compound, space group, system, theory, remark, result
ZrHfO4, Pc, "nitrogen incorporated on the oxygen sublattice paired with tantalum incorporated on the hafnium sublattice, polar orthorhombic polymorph, (001) planes occupied alternately by hafnium and zirconium, defect of net charge +2 at the oxygen position 2.04 to 2.13 Å from 2 Hf and 2.17 Å from 1 Zr", DFT (r2SCAN), "such values missed their lab check, which had only other elements", initial-state Zr 3d core-level binding energy shift relative to the pristine crystal for an atom 2.8 Å from the defect center 0.29 eV; initial-state Hf 4f core-level binding energy shift relative to the pristine crystal for an atom 3.1 Å from the defect center 0.14 eV; initial-state Zr 3d core-level binding energy shift relative to the pristine crystal for an atom 3.4 Å from the defect center 0.23 eV
amorphous InZnO_x (In/Zn = 1/3), -, "Zn atom (neighbours O at 1.94, 1.96 and 2.10 Å; H at 1.57 Å; nearest metal Zn at 2.82 Å; 1.57 Å from the defect) at an O vacancy with one H 4.1 Å away (charge -1; as H on metal; the missing O was bonded to 1 In and 3 Zn; the metals nearest to the vacant site are In at 1.4 Å, Zn at 1.8 Å, Zn at 2.1 Å, Zn at 2.7 Å and Zn at 3.3 Å)", HSE06 on r2SCAN geometries, "such values missed their lab check; a learned potential made the glass; it may ionize in a larger cell; metals trap two of the electrons, and in HSE06 such forms are almost never as stable as charge +1; the sign means little, as η is near 1", C_Q(⁶⁷Zn) -27.4 MHz; EFG asymmetry parameter η 0.95
"Si(100)-2×1 surface saturated with H–Si–Si–OH dimers, all oriented the same way within a row", -, "C atom (bonded to 2 H, N and C; one of 4 alike) of intact adsorbed Hf(NEtMe)4, θ = 0.42 nm⁻²", PBEsol ΔSCF on r2SCAN+rVV10 geometries, "its lab check passed, but had no case like this; the surface is metastable, as it has a lower form; at best metastable, as a reacted form is lower", "C 1s BE (vs. E_vac of the adsorbate-free surface, one-point calibration to experiment) 290.08 eV"
cubic AlGa3P4, P-43m, "tantalum interstitial, ordered alloy", r2SCAN with HSE06 band edges, a lower state may be missing; such peaks were too low in GaN, luminescence band maximum for radiative capture of an electron by the defect with charge +2 1.15 eV
HCl(a) + O(a) → OH(a) + Cl(a) on Rh(100), -, -, harmonic transition-state theory on r2SCAN+rVV10//rev-vdW-DF2, "the same calculation in rev-vdW-DF2 missed its lab check on barriers; no saddle, as the path falls straight to the products; a reactant or product has no intact minimum", log10 of the backward rate constant in site⁻¹ s⁻¹ at 300 °C and unit coverages -2.6
amorphous InGaZnO4 bearing 6.9 OH groups per square nanometer, -, "C atom (in C5H14NOSn; bonded to 3 H and C; one of 2 alike) of the adsorbed product of the step O-Sn(iPr)(NMe2)2* + H2O → O-Sn(iPr)(NMe2)(OH)* + HNMe2 (earlier: Sn(iPr)(NMe2)3 binds at O-H and loses NMe2 as HNMe2), θ = 0.86 nm⁻²", PBEsol ΔSCF on r2SCAN+rVV10 geometries, "its lab check passed, but had no case like this; one small patch, and a learned potential made the glass; the surface is metastable, as it has a lower form; the product may have lower forms", "C 1s BE (vs. E_vac of the adsorbate-free surface, one-point calibration to experiment) 289.90 eV"
triclinic Ge4SeS3, P-1, "gadolinium incorporated on the germanium sublattice, an ordered alloy, on the 2i site with 3 S neighbours at a mean 2.44 Å, with chemical potentials relative to the elements of 0 eV for Gd and 0 eV for Ge", r2SCAN+rVV10 with HSE06 band edges + a hydrogenic model with r2SCAN's band mass, not converged with the cell's size; the guest's 4f shell is frozen; not checked against measurements, defect formation energy at the valence band maximum (q = 0) -3.22 eV
gaseous InMe(SH), -, name: methyl(sulfanyl)indium, G0W0@ωB97X-D3(BJ)//ωB97X-D3(BJ), not checked against measurements, "ionization energy of occupied level 1, counted from the highest, degenerate levels grouped 7.6 eV; ionization energy of occupied level 2, counted from the highest, degenerate levels grouped 9.4 eV; ionization energy of occupied level 3, counted from the highest, degenerate levels grouped 9.6 eV; ionization energy of occupied level 4, counted from the highest, degenerate levels grouped 10.2 eV; ionization energy of occupied level 5, counted from the highest, degenerate levels grouped 12.0 eV; ionization energy of occupied level 6, counted from the highest, degenerate levels grouped 12.6 eV"
the gas-phase addition VOCl3 + Si2H6 → V(SiH3O)(SiH3)Cl3, -, -, PW6B95-D3(BJ)//ωB97X-D3(BJ), "not checked against measurements; a species has a lower, rearranged form", reaction enthalpy ΔHr (298 K) -37.2 kJ/mol
Al vacancy near the interface of pseudomorphic Al0.5Ga0.5N on GaN(0001), -, "1.0 Å into Al0.5Ga0.5N from interface 2, the N-polarity (000-1) surface of GaN adjoining Al0.5Ga0.5N, 4 N first neighbours", HISS, one site in one model; shallow levels aren't counted; the defect moves or rebonds away from this site; a broken-symmetry spin state, preferred charge state in the p-type limit (Fermi level at the GaN VBM) 4 e; charge state with the lowest formation energy for EF at the CBM of GaN -3 e
amorphous Al2O3 with 7.2 F per nm², -, "ligand transfer F* + NbCl5 → Cl* + NbFCl4, which hands Cl to a top Al atom (originally bonded to 2 O and 2 F), 1.11 nm² cell", r2SCAN+rVV10, "one patch of a glass that a learned potential made; the surface is metastable, as it has a lower form", "q_Bader(Al, reacting atom) at the TS 2.58 e; q_Bader(F, reacting atom) at the TS -0.74 e; q_Bader(Nb, reacting atom) at the TS 2.54 e; q_Bader(Cl, reacting atom) at the TS -0.81 e"
α-quartz SiO2, P3221, "B on Si's site next to interstitial K, in its lowest form at each charge", hybrid DFT (HSE06), the supercell may bias an open shell's anisotropy; not checked against measurements, "rate of change of the formation energy with equibiaxial tensile strain in (001), charge +1, Fermi level at the top of the valence band -127 meV/%; strain sensitivity of the defect formation energy under [100] uniaxial tensile stress, signed minimum over orientations (q = +1, Fermi level at VBM) -110 meV/%; upper limit over orientations of the formation energy vs. tensile strain slope, uniaxial stress along [100], charge +1, Fermi energy at the valence band edge 6 meV/%"
SiHCl2–Cl bond-breaking step SiHCl3* → SiHCl2* + Cl* on Si-terminated Mo3Si(110) with 3.7 PF3 nm⁻² preadsorbed, -, supercell area of 1.35 nm², optB88-vdW//rev-vdW-DF2, "the same calculation in rev-vdW-DF2 missed its lab check on clean surfaces' barriers; a lower path, on which other bonds change too, may exist; any barrier to entering the layer is left out", ETS relative to the gas-phase reactant -0.01 eV
gaseous ZnMeEt, -, name: ethyl(methyl)zinc, G0W0@ωB97X-D3(BJ)//ωB97X-D3(BJ), not checked against measurements, "ionization energy of occupied level 8, counted from the highest, degenerate levels grouped 16.4 eV; ionization energy of occupied level 9, counted from the highest, degenerate levels grouped 16.6 eV; ionization energy of occupied level 10, counted from the highest, degenerate levels grouped 19.9 eV; ionization energy of occupied level 11, counted from the highest, degenerate levels grouped 21.7 eV; ionization energy of occupied level 12, counted from the highest, degenerate levels grouped 23.7 eV"
the reaction HCOOH* → HCO* + OH* on Mo(321) precovered with 5.4 I per nm², -, 1.11 nm² cell, rev-vdW-DF2, "the layer rearranges into a higher form than its reference, and a lower one may exist", "breaking C-O bond distance at the TS 1.75 Å; imaginary frequency of the transition state (magnitude, rigid slab) 385 cm^-1; Q_ads^TS (Bader, net) -1.16 e; ZPE difference between transition state and initial state -0.04 eV"
rock salt ZnO with Li on 16.7% of the cation sites and Ga on 16.7% of the cation sites, -, "stress-free, one quasi-random Zn32Li8Ga8O48 cell", r2SCAN+rVV10, -, cell volume normalized per cation site 18.69 Å^3